single B adatom on the adsorbate-free W-terminated WC(0001) face by r2SCAN+rVV10 → distance to the nearest W atom (at its lowest site) 2.07 Å, height above the clean surface's outermost atom (at its lowest site) 1.34 Å, Bader charge (at its lowest site) -0.70 e, magnitude of its Hirshfeld spin moment (at its lowest site) 0.00 μB